First-principles data

BaAuSi2Ge (I4mm, no. 107)
functional: OFR2
volume: 21.0 Å³ per atom

LiSrAs (P-6m2, no. 187)
functional: TASK
calculated smallest direct gap: 2.242 eV

Cu3Zr2TiN6 (C2/m)
functional: HSE06
formation energy: -0.44 eV per atom

HfTiZn (P4/nmm)
functional: HISS+SOC
density of states within about 0.2 eV of the Fermi level: 0.499 states/eV per atom